r2SCAN+rVV10 gives Hf0.5Zr0.5O2 in the tetragonal P42/nmc phase with 12.5% lutetium and 12.5% niobium substitution on the cation sublattice (cell and ions relaxed to zero stress, single Hf12Zr12Lu4Nb4O64 SQS cell) (remark: this method missed its lab check) a mean static k value at fixed strain of 37.9, a smallest principal component of the clamped static dielectric tensor of 21.1, an intermediate principal static dielectric constant at constant strain of 43.6 and a highest principal static k value at fixed strain of 49.0.